Computed values

Crystal; Space group; Theory; Calculated density [g/cm³]; Energy above the lowest-energy combination of other phases [meV per atom]; Cohesive energy [eV/atom]
orthorhombic VCrON; Pmm2; DFT (r2SCAN); 5.94; 201; 5.44